Simulation summary

Q: What does PBEsol give for cubic P3 Si1 in Im-3m?
A: The mass density is 3.44 g/cm^3 and the electronic density of states at the Fermi level N(EF) is 0.23 per eV per atom.

Q: What does r²SCAN+rVV10 give for tetragonal Cu2 I4 Zn1 in I-42m?
A: The mass density is 5.48 g/cm^3, the energy relative to competing phases is 12 meV per atom and the cohesive energy (E_coh) is 2.64 eV atom⁻¹.

Q: What does r2SCAN give for cubic F6 Ga1 Tl3 in Fm-3m?
A: The mass density is 7.30 g/cm^3, the energy relative to competing phases is 32 meV per atom and the cohesive energy (E_coh) is 3.77 eV atom⁻¹.

Task: estimate the r²SCAN+rVV10 result for monoclinic calcium metavanadate in C2/m.
Answer: mass density 3.26 g/cm^3 and cohesive energy (E_coh) 6.08 eV atom⁻¹

Q: What does r2SCAN give for ScAlCO in P-3m1?
A: The mass density is 3.56 g/cm^3 and the energy relative to competing phases is 38 meV per atom.

Q: What does r2SCAN give for RbGa3 in I-4m2?
A: The mass density is 4.95 g/cm^3, the energy relative to competing phases is -49 meV per atom and the cohesive energy (E_coh) is 2.54 eV atom⁻¹.

Task: estimate the r²SCAN+rVV10 result for monoclinic Cu1 Lu1 Te2 in P2/m.
Answer: mass density 7.71 g/cm^3 and cohesive energy (E_coh) 4.39 eV atom⁻¹

Task: estimate the r2SCAN result for monoclinic Na1 O5 P1 Ti1 in Cc.
Answer: mass density 3.35 g/cm^3, energy relative to competing phases -16 meV per atom and cohesive energy (E_coh) 5.73 eV atom⁻¹

Task: estimate the PBE result for V2BeAl4Si in Pmm2.
Answer: mass density 3.79 g/cm^3, energy relative to competing phases 55 meV per atom, cohesive energy (E_coh) 4.34 eV atom⁻¹ and electronic density of states at the Fermi level N(EF) 0.17 per eV per atom

Task: estimate the r2SCAN result for cubic Ag4 Na1 Sr1 in F-43m.
Answer: mass density 6.71 g/cm^3, energy relative to competing phases 12 meV per atom and electronic density of states at the Fermi level N(EF) 0.47 per eV per atom

Q: What does r2SCAN give for LiScIrGa in F-43m?
A: The mass density is 8.52 g/cm^3, the energy relative to competing phases is 52 meV per atom, the cohesive energy (E_coh) is 4.60 eV atom⁻¹ and the electronic density of states at the Fermi level N(EF) is 0.64 per eV per atom.

Q: What does rev-vdW-DF2 give for orthorhombic Cl1 N1 Sn1 in Pmmn?
A: The mass density is 4.73 g/cm^3 and the energy relative to competing phases is 269 meV per atom.

Task: estimate the r2SCAN result for hexagonal Cu2 Li1 Sn1 in P63/mmc.
Answer: mass density 7.00 g/cm^3, energy relative to competing phases 15 meV per atom, cohesive energy (E_coh) 3.34 eV atom⁻¹ and electronic density of states at the Fermi level N(EF) 0.21 per eV per atom

Task: estimate the r2SCAN result for rhombohedral Al4 Ge2 La1 Ni1 in R-3m.
Answer: mass density 4.80 g/cm^3, energy relative to competing phases -25 meV per atom, cohesive energy (E_coh) 4.41 eV atom⁻¹ and electronic density of states at the Fermi level N(EF) 0.18 per eV per atom

Q: What does r2SCAN give for double perovskite barium yttrium tantalate in Fm-3m?
A: The mass density is 7.03 g/cm^3, the energy relative to competing phases is -84 meV per atom and the cohesive energy (E_coh) is 6.80 eV atom⁻¹.

Q: What does r2SCAN give for tetragonal Hf1 Hg1 in P4/mmm?
A: The mass density is 15.21 g/cm^3, the energy relative to competing phases is 42 meV per atom, the cohesive energy (E_coh) is 3.50 eV atom⁻¹ and the electronic density of states at the Fermi level N(EF) is 0.69 per eV per atom.